ferroelectric orthorhombic hafnium oxide, nearest-neighbor Ta_Hf–Sr_Hf pair, charge -2, spin 1/2, about C1 symmetry, nucleus: Sr with 8 O at 2.27 to 3.05 Å, part of the defect, 3.7 Å from the atom with the most spin; DFT-HSE06 (remark: the electron may be partly the host's own; the sign means little, as η is near 1); ⁸⁷Sr QCC (eQV_zz/h): -45.7 MHz; electric field gradient asymmetry parameter: 0.90